DFT results

HSE06 gives LuAu4 (101) (space group I4/m, no. 87) (10.5 Å slab) a calculated VBM–CBM gap of 0.00 eV.
HSE06 predicts that a (0001)-oriented slab of Rh2Pd3 (t_film ≈ 11 Å, surface ∥ parent {111}_cubic) has a calculated VBM–CBM gap of 0.00 eV.
r2SCAN gives double perovskite Ba2YOsO6 (110) (8.8 Å slab) (remark: not the ground state) a calculated VBM–CBM gap of 0.00 eV.
HSE06 gives the (100) surface of PbB2Se4 (space group I422) (3.7 Å film) a calculated VBM–CBM gap of 1.42 eV.